DFT results

Formula, Space group, Case, Functional, Remark, Result
monoclinic hafnium oxide, No. 14, "defect pair of Si incorporated on the Hf sublattice and the N interstitial, charge +2, C1 symmetry, local vibrational mode: the 3rd highest of 4, mainly a stretch of O-Si", r2SCAN, "its lab check passed, but had no case like this", wave number within the harmonic approximation 963 cm-1; harmonic wavenumber for ²⁸Si → ³⁰Si isotopic substitution at the Si atom of the defect 954 cm-1; harmonic LVM frequency with one ¹⁶O located 1.64 Å from the defect Si replaced by ¹⁸O 929 cm-1
(2×2) phase of fcc-site O on Ir(111) at 1/4 ML coverage, -, "C atom (bonded to H and 2 C; one of 4 alike) of intact adsorbed benzotriazole, surface coverage 0.98 nm⁻²", r2SCAN on r2SCAN+rVV10 geometries, "a charge-transfer final state, so the main line may lie higher", "final-state partial charge on C from Bader analysis, including the charge of the core hole -1.26 e; increase in the adsorbate's Bader electron population with the core hole (an overestimate of the charge transfer) 0.80"